Simulation summary

orthorhombic Au2In5Sr [#71] was studied in r2SCAN, where its cell volume per atom equals 24.8 Å³/atom.